Within rev-vdW-DF2, the CH3CO/Co(0001) adsorption system is found to have a shortest interfacial C–Co bond, adsorbate C to surface Co of 1.87 Å, a shortest interfacial O–Co bond, adsorbate O to surface Co of 2.00 Å, a C–H bond length in the adsorbate of 1.10 Å, a r(C–C) within the adsorbate of 1.50 Å and a C–O bond length in the adsorbate of 1.32 Å.